- CoLaAsN [P4/nmm, tetragonal]: r²SCAN mean Bader charge (La) 1.78 e, mean Bader charge (Co) -0.02 e, mean Bader charge (As) -0.11 e, mean Bader charge (N) -1.65 e
- Ni5VO10B2 [Pmc21, orthorhombic]: r2SCAN+U mean Bader charge (Ni) 1.36 e, mean Bader charge (V) 2.09 e, mean Bader charge (B) 2.41 e, mean Bader charge (O) -1.37 e
- C21H24O11 [P1, triclinic]: r2SCAN+rVV10 mean Bader charge (C) 0.53 e, mean Bader charge (H) 0.08 e, mean Bader charge (O) -1.18 e
- Hf4SnC3 [P63/mmc]: r²SCAN mean Bader charge (Hf) 1.86 e, mean Bader charge (Sn) -0.98 e, mean Bader charge (C) -2.15 e